compound	space group	method	result
Rb2TiOs3O12	C2	r²SCAN	nearest neighbours (Os–O) 1.79 Å; nearest neighbours (Ti–O) 1.83 Å; nearest neighbours (Rb–O) 3.07 Å
Cs$_3$SrHg$_2$F$_9$ (cesium strontium mercury fluoride)	P$\bar{3}$m1	r²SCAN	nearest neighbours (Hg–F) 2.29 Å; nearest neighbours (Sr–F) 2.37 Å; nearest neighbours (Cs–F) 3.22 Å
CuMn$_2$O$_6$ (copper manganese oxide)	P$\bar{3}$1m	r2SCAN+U	nearest neighbours (Mn–O) 1.87 Å; nearest neighbours (Cu–O) 2.02 Å
KGaBiH (potassium gallium bismuth hydride)	P3m1	r2SCAN+rVV10	nearest neighbours (Ga–H) 1.63 Å; nearest neighbours (K–H) 2.65 Å; nearest neighbours (Ga–Bi) 2.75 Å
Pt-Ag-Au compound PtAg$_8$Au$_2$	Immm	r²SCAN	nearest neighbours (Pt–Ag) 2.75 Å; nearest neighbours (Ag–Au) 2.77 Å; nearest neighbours (Ag–Ag) 2.82 Å
Sc$_3$SiC	P4/mbm	r²SCAN	nearest neighbours (Sc–C) 2.21 Å; nearest neighbours (Sc–Si) 3.01 Å
ordered In$_{0.6}$Ga$_{0.4}$	C2/c	r²SCAN	nearest neighbours (Ga–Ga) 2.62 Å; nearest neighbours (In–Ga) 2.80 Å
Ge3Te4	C2/m	r2SCAN+rVV10	nearest neighbours (Ge–Te) 2.81 Å
Ba-Ag-Au-In compound Ba$_2$Ag$_4$Au$_3$In	P$\bar{4}$m2	r²SCAN	nearest neighbours (Ag–Au) 2.74 Å; nearest neighbours (Ag–In) 2.84 Å; nearest neighbours (Ba–Au) 3.39 Å
Al$_2$Cu$_2$PtNiTi$_2$	P$\bar{4}$m2	r²SCAN	nearest neighbours (Ti–Cu) 2.56 Å; nearest neighbours (Ti–Ni) 2.56 Å; nearest neighbours (Cu–Al) 2.57 Å; nearest neighbours (Ni–Al) 2.57 Å; nearest neighbours (Pt–Al) 2.64 Å
LaSnSe	I4/mmm	r2SCAN+rVV10	nearest neighbours (Sn–Sn) 2.97 Å; nearest neighbours (La–Se) 3.05 Å
NbSrSbO$_6$	P$\bar{3}$1c	r²SCAN	nearest neighbours (Sb–O) 1.99 Å; nearest neighbours (Nb–O) 2.00 Å; nearest neighbours (Sr–O) 2.56 Å
Mn₃YGe₂	C2/m, monoclinic	r²SCAN	nearest neighbours (Ge–Ge) 2.48 Å; nearest neighbours (Mn–Ge) 2.48 Å; nearest neighbours (Mn–Mn) 2.56 Å; nearest neighbours (Y–Ge) 2.95 Å
Na$_3$Ag$_3$CuF$_8$ (sodium silver copper fluoride)	C2/m	r²SCAN	nearest neighbours (Cu–F) 1.93 Å; nearest neighbours (Na–F) 2.23 Å; nearest neighbours (Ag–F) 2.38 Å
Sc2Rh	Fddd	r²SCAN	nearest neighbours (Sc–Rh) 2.66 Å
Ti$_2$ON$_2$	P1	r²SCAN	nearest neighbours (Ti–N) 1.92 Å; nearest neighbours (Ti–O) 1.96 Å